r2SCAN meta-GGA gives Ba2LaGaTe3Se2(211) surface in Ima2 a specific surface energy of 0.39 J m-2.
r2SCAN meta-GGA predicts that the (310) surface of ScHf4N4 in I4/m has a specific surface energy of 1.67 J m-2.
r2SCAN meta-GGA predicts that the (001) surface of B19 WIr in Pmma has a specific surface energy of 2.69 J m-2.
r2SCAN meta-GGA predicts that PtBe2(101) surface in I4/mmm has a specific surface energy of 1.52 J m-2.
r²SCAN+rVV10 gives the (100) surface of (S4)(S6)(As4O6)2 in Cm a specific surface energy of 0.14 J m-2.
r2SCAN meta-GGA predicts that the (20-21) surface of Hf2Mo3Si in P63/mmc has a specific surface energy of 2.57 J m-2.
r2SCAN meta-GGA predicts that SnAs2(100) surface in Pnnm has a specific surface energy of 0.31 J m-2.
r2SCAN meta-GGA predicts that G-type Pr2Si2O7(100) surface has a specific surface energy of 0.92 J m-2.
r2SCAN meta-GGA gives MgIn4Se7(31-1) surface in C2 a specific surface energy of 0.50 J m-2.
r2SCAN meta-GGA gives Ba4Ta6O19(211) surface in I23 a specific surface energy of 0.94 J m-2.
r2SCAN meta-GGA predicts that Cs4Hg3ZnIn2Al2Te12(100) surface in C2 has a specific surface energy of 0.32 J m-2.
r2SCAN meta-GGA predicts that YNbB4(021) surface in Pmmm has a specific surface energy of 2.16 J m-2.